{"compound": "orthorhombic CuY₂BaO₅", "space_group": "Pnma, orthorhombic", "system": "(011)-oriented surface, Cu-terminated, with 2 O beneath, from the bulk band edges", "method": "DFT-r2SCAN", "electron affinity χ [eV]": 3.07}
{"compound": "orthorhombic NiCrSi", "space_group": "Pnma, orthorhombic", "system": "arsenic dissolved at low concentration", "method": "DFT-r2SCAN", "remark": "it replaces Si", "solution energy E_sol at solute saturation [eV]": 0.24, "relaxation volume ΔV_rel [Å³ per solute atom]": 3.6}
{"compound": "tetragonal La₂O₂Te", "space_group": "I4/mmm, tetragonal", "system": "(101)-oriented surface, terminated by half a plane of Te, with O beneath", "method": "DFT-r2SCAN", "calculated Eg,surf [eV]": 2.12}
{"compound": "GaLiSi₂O₆ clinopyroxene", "space_group": "C2/c, monoclinic", "system": "P atom occupying a Si lattice site", "method": "r²SCAN with HSE06 band edges", "remark": "The perfect crystal gains by a distortion that a defect or a carrier set off in another calculation, so it is probably unstable at 0 K, and these numbers are for the undistorted form", "0–0 transition energy for hole capture starting from charge state 0 [eV]": 5.47, "Franck–Condon shift for hole capture at charge 0 [eV]": 2.00, "mean phonon energy Eph for capture of a hole by the 0 charge state [meV]": 64, "lower-bound Huang-Rhys factor for capture of a hole by the defect with charge 0": 31.0, "classical barrier ΔEb for non-radiative hole capture in the 0 charge state [eV]": 1.51, "peak emission energy Eem for hole capture at charge 0 (if radiative) [eV]": 3.47}
{"compound": "Magnéli phase V₅O₉", "system": "(010)-oriented surface, V-terminated, with O beneath", "method": "DFT-r2SCAN", "E_vac − EF [eV]": 3.65}
{"compound": "NiSbTe", "space_group": "Pmn21", "system": "(011) surface, ending in Sb over 2 Ni", "method": "DFT-r2SCAN", "E_vac − EF [eV]": 4.61}
{"compound": "rhombohedral MnCN₂", "space_group": "R3̄m, rhombohedral", "method": "DFT-r2SCAN", "hull distance [meV/atom]": 6, "atomisation energy per atom [eV atom⁻¹]": 5.41, "density ρ [g/cm³]": 3.46}
{"compound": "triclinic SnZnCu₂Se₃S", "space_group": "P1, triclinic", "system": "S vacancy, Δμ at the growth limit of lowest defect ΔHf", "method": "r²SCAN with HSE06 band edges", "remark": "further charges may be stable", "energy of defect formation with the Fermi level at the gap centre [eV]": 1.25}